Calculated properties

Compound  Space group  System  lab value  Theory  Remark  Surface energy [J/m2]
(110) ordered Sc₀.₇₅In₀.₂₅N surface  P4/mmm  t_film = 4.5 Å  -  PET-OMat-S (machine-learned potential)  -  0.97
Ge2Sb2Se5  Cm  (010) surface, 11.2 Å film  -  PBE  doubtful: it includes the strain energy of another functional's geometry  0.17
(100) alpha-Nb₂C surface  Pnma  t_film = 21.7 Å  -  PBEsol  -  3.44
(0001) beta-Si₃N₄ surface  -  t_film = 7.2 Å  Si3N4 (phase not stated): mean surface energy 1.8 J/m² (clean powder surface)  PET-OMat-S (machine-learned potential)  -  2.72
(112̄0) AgAl surface  P6̄m2  t_film = 7.4 Å  -  LDA  doubtful: it includes the strain energy of another functional's geometry  1.09
(110) rocksalt HfN surface  Fm3̄m  t_film = 12.7 Å  -  PBEsol  -  3.04
(001) Ta₂WSi₆ surface  C222  t_film = 13.1 Å  -  PET-OMAD-S (machine-learned potential)  -  2.15
NbP  I41md  (110) surface, 7.0 Å film  -  PET-OMat-S (machine-learned potential)  -  2.15
(110) Heusler VMn₂Al surface  -  t_film = 6.1 Å  -  SevenNet-l3i5 (machine-learned potential)  -  2.23
(100) CaMnSn surface  P4/nmm  t_film = 4.4 Å  -  PBEsol  not the ground state  0.96
Ba2Bi3  Immm  (010) surface, 11.7 Å film  -  PBEsol  -  0.49
(101̄1) α-Zr surface  P6₃/mmc  t_film = 4.9 Å  Zr (α (hcp), P63/mmc): mean surface energy 1.9 J/m²  PBE  doubtful: the cells may differ in a second way, such as a distortion that only some of them made, so their differences needn't come from the stated change  1.42
L10 NiFe  P4/mmm  (110) surface, 5.2 Å film  -  EAM (force field)  -  1.90
(110) rocksalt LiCl surface  -  t_film = 3.6 Å  -  r2SCAN  -  0.30
(110) AlSb surface  -  t_film = 6.5 Å  -  PBEsol  -  0.66
(001) PaC₂ surface  I4/mmm  t_film = 6.1 Å  -  r2SCAN  -  1.73
(100) MgGeO₃ surface  C2/m  t_film = 6.2 Å  -  PBEsol  -  0.34
PbSnTe2  R-3m  (11-20) surface, 8.9 Å film  -  SevenNet-0 (machine-learned potential)  -  0.18
Ru2CoSn  Fm-3m  (110) surface, 4.3 Å film  -  PET-OMat-S (machine-learned potential)  -  1.41
YScAlN3  P3m1  (11-20) surface, 8.0 Å film  -  r2SCAN  doubtful: it includes the strain energy of another functional's geometry  2.26
(100) W₂CoPtP₂ surface  Pmn2₁  t_film = 4.0 Å  -  PBE  -  1.80
(112̄0) CdSnSb₂ surface  P3m1  t_film = 4.6 Å  -  PET-OMat-S (machine-learned potential)  -  0.27
(100) TiNiGe₂ surface  Pmn2₁  t_film = 3.9 Å  -  SevenNet-0 (machine-learned potential)  -  1.02
clausthalite (PbSe)  -  (110) facet, t_film = 4.4 Å  -  PET-MAD-S 1.6 (machine-learned potential)  -  0.22
orthorhombic TiNiSi  Pnma  (100) surface, 12.2 Å film  -  PBE  doubtful: it includes the strain energy of another functional's geometry  2.68
C40 VSi2  P6422  (0001) surface, 12.6 Å film  -  PBEsol  -  2.36
(100) RuNiGe₂ surface  P2₁  t_film = 9.5 Å  -  MACE-MPA-0 (machine-learned potential)  -  1.18
cadmoselite (CdSe)  -  (101̄0) facet, t_film = 14.9 Å  -  PBEsol  -  0.30
(001) β-TaNO surface  -  t_film = 7.7 Å  -  MACE-MPA-0+D3(BJ) (machine-learned potential)  -  1.83
(112̄0) SiC surface  P3m1  t_film = 4.6 Å  SiC (phase not stated): mean surface energy 2.8 J/m² (ceramic)  Tersoff (force field)  -  2.34
(010) SnSi₃CGe₃ surface  Cm  t_film = 7.6 Å  -  vdW-DF  doubtful: it includes the strain energy of another functional's geometry  1.05
MnP-type PdGe  Pnma  (010) surface, 7.1 Å film  -  PBEsol  -  1.36